Computed values

compound  symmetry  functional  lowest optical phonon frequency at Γ (imaginary shown as negative) [cm⁻¹]  mean phonon thermal conductivity κph at a temperature of 300 K [W/(m K)]  basal-plane (⊥ c) lattice thermal conductivity at T = 300 K [W/(m K)]  lattice contribution to the c-axis thermal conductivity at 300 K [W/(m K)]  mean κ_lat of the monoisotopic crystal at T = 300 K [W/(m K)]
SrBaTe2  R3m, no. 160  r2SCAN meta-GGA  73.17  3.509  3.395  3.738  3.580